{"compound": "gas-phase reaction Ru(cymene) + Si(OH)4 → RuH(OSi(OH)3)(cymene)", "system": "second reactant: a molecular model of a silanol, in a model with no Si-H; surface modeled: silica; cymene: p-cymene", "method": "r²SCAN-D4//ωB97X-D3(BJ) (ωB97X-V for some structures)", "remark": "not checked against measurements; another of the model's groups binds in the highest saddle, which may lie too low", "singlet TS enthalpy relative to isolated reactants (T = 298 K) [kJ mol⁻¹]": -59.1}
{"compound": "the gas-phase reaction HfCp(NMe2)3 → HfCpH(NMe2)2 + MeN=CH2", "method": "CCSD(T)//PBE0-D3(BJ)", "remark": "not checked against measurements", "ΔH‡ (298 K), one step [kJ mol⁻¹]": 188.1}
{"compound": "the gas-phase reaction SiCl3(CH2CH2CH3) + Si(OSiH3)3 → SiCl2(CH2CH2CH3) + SiCl(OSiH3)3", "system": "second reactant: a molecular model of an E′ centre, which is a threefold Si with an unpaired electron; surface modeled: silica", "method": "ωB97M-V//ωB97X-D3(BJ)", "remark": "not checked against measurements", "activation enthalpy at 298 K relative to the separated reactants on the doublet surface [kJ mol⁻¹]": 46.1}
{"compound": "gas-phase reaction RuCp(allyl)(CO) + H2 → RuCpH(CO) + propene", "method": "CCSD(T)//PBE0-D3(BJ)", "remark": "not checked against measurements; oxidative addition wasn't searched", "one-step activation enthalpy at 298 K relative to the separated reactants [kJ mol⁻¹]": 202.7}